First-principles data

Sr-Zn-Cu compound SrZn$_3$Cu$_2$ (P6/mmm)
functional: PET-OMAD-S (machine-learned potential)
C44: 43.35 GPa
frequency of the highest optical mode at Γ in the computed cell: 218.2 cm-1
ΔE$_{mix}$ vs. P6/mmm SrCu$_5$ and P6/mmm SrZn$_5$: -28.51 meV/atom
Hill-averaged Poisson ratio: 0.298
longitudinal wave speed c$_L$ in a polycrystal: 4.226 km s⁻¹
polycrystalline transverse sound velocity: 2.268 km s⁻¹

KAlTe2 (I4/mcm), Ge substituting for Al, under -2% of biaxial strain in the (001) plane, 1 in 8
functional: AM05
remark: doubtful: it includes the strain energy of another functional's geometry
substitution energy E$_{sub}$: 1.42 eV